At the r²SCAN level, SnAlAgSe4 in Imma shows an onset of strong absorption (10 per μm) of 2.277 eV, a reflectance at 589 nm of 26.68 %, a refractive index at 589 nm of 3.076, an extinction coefficient at 589 nm of 0.410, a refractive index at 193 nm of 1.932 and an extinction coefficient at 193 nm of 2.223.

According to LDA, a freestanding sheet of VMo2Se6 in Cm (2 layers) has a density of states within about 0.2 eV of the Fermi level of 0.381 states/eV per atom, a spin polarisation near the Fermi level of -15.34 % and a largest spin moment on one atom of 0.686 μB.

At the MACE-MPA-0 (machine-learned potential) level, ZnAgPd2 in P4/mmm shows a bulk modulus of 120 GPa.

According to r²SCAN, the (110) surface of Ga-III in I4/mmm (18.0 Å film) has a work function of 4.4 eV. When Ga (Cmce) is measured, the work function is 4.2 eV (metallic).

According to PET-OMat-S (machine-learned potential), Ru2VTi3Si4 in Amm2 has a shear modulus (Hill average) of 101.1 GPa, a Young's modulus (Hill average) of 253.9 GPa, a highest zone-centre vibration of the computed cell of 470.5 cm⁻¹, a Poisson's ratio (Hill average) of 0.256, a longitudinal speed of sound in a polycrystal of 7.249 km/s and a transverse speed of sound in a polycrystal of 4.152 km/s.

According to PBEsol, an Au atom occupying a Zn lattice site (site 3 of 5) in Zn7AgBa2 in P-4m2 (1 in 28) has a density of states within about 0.4 eV of the Fermi level of 0.612 states/eV per atom.

At the MACE-MPA-0 (machine-learned potential) level, the (1 0 0) surface of Cu2CeSi2 in I4/mmm (6.0 Å film) shows a surface energy of 1.5 J/m2.

At the PBEsol+DMFT level, the (11-20) surface of CoFe4Mn in P3m1 (3.6 Å film) shows a theoretical band gap of 0.0 eV.